Computed values

- Ta4FeIr3 (I4/mmm): r²SCAN calculated electronic band gap 0.00 eV
- CrTa4NbSi6 (P2/m): HSE calculated electronic band gap 0.00 eV
- intermetallic Y3Co2Sn3 (#12), -2.25% biaxial strain in the (001) plane: OFR2 calculated electronic band gap 0.00 eV
- CdSnAs2 (Cm): HSEsol calculated electronic band gap 0.00 eV; vs expt.: CdSnAs2 (chalcopyrite, I-42d): band gap 0.26 eV (0 K)